DFT results

tetragonal LaCoGe in P4/nmm, tetragonal (-2.25% biaxial strain in the (001) plane) was studied in HSE06, where its theoretical band gap equals 0.00 eV.

Within SevenNet-l3i5 (machine-learned potential), tetragonal Mg3LaHf2 in P4/mmm, tetragonal is found to have an elastic constant C44 of 30.57 GPa, a Poisson's ratio (Hill average) of 0.351, a longitudinal speed of sound in a polycrystal of 3.642 km/s, a transverse speed of sound in a polycrystal of 1.747 km/s and an elastic Debye temperature of 202.0 K.

tetragonal V2RhPd in P4/mmm, tetragonal was studied in PET-OMat-S (machine-learned potential), where its volume equals 13.9 Å³/atom.

tetragonal TaW4Cr4 in I4/mmm, tetragonal was studied in r2SCAN, where its formation energy equals 0.15 eV/atom.